formula & case & functional & remark & IR intensity per cell with the field normal to the surface [km/mol] \\
\hline
SiO$_2$(101) (α-cristobalite, 4.9 single silanols/nm²) & band of the Si-H stretch of SiH3 bonded to O (the higher in wavenumber of 2 such; 2 modes per cell) at the reacting site before the step O-SiH3* + H2O → O-SiH2(OH)* + H2 (earlier: SiH3(NiPr2) binds at O-H and loses NiPr2 as HNiPr2), A$_{cell}$ = 1.6 nm² & rev-vdW-DF2 & not checked against measurements & 35 \\
AlN(10-10), with one NH2 on each top Al and one H on each top N & band of the umbrella of CH3 bonded to Si (3 modes per cell) at the reacting site after the step N-H* + SiMe3(NMe2) → N-SiMe3* + HNMe2, 0.9 nm² cell & rev-vdW-DF2 & not checked against measurements; the product may have lower forms & 15 \\
clean Si0.5Ge0.5(001)-2×1 & band of the bend of SiH bonded to two Ge and Si (2 modes per cell) at the reacting site after the step GeH4(g) → GeH3* + H* (at the two atoms of one dimer (bare Si and bare Si)), 2.5 nm² cell & r2SCAN+rVV10 & not checked against measurements; this method's intensities are noisy on Si and Ge, and weak ones by twofold or more; the product may have lower forms & 0.5 \\
clean 2×1-reconstructed Si(001) surface & band of the Si-Si stretch of SiH3 bonded to Si (one mode per cell) at the reacting site after the step Si2H6(g) → Si2H5* + H* (at neighbouring atoms of two dimers in one row (bare Si and bare Ge)), A$_{cell}$ = 2.4 nm² & rev-vdW-DF2 & not checked against measurements; the product may have lower forms & 0.9 \\